Computed values

Compound, Symmetry, Method, Bulk modulus [GPa]
Zn2Cd3Se2Te3, R3m, MACE-MPA-0+D3(BJ) (machine-learned potential), 46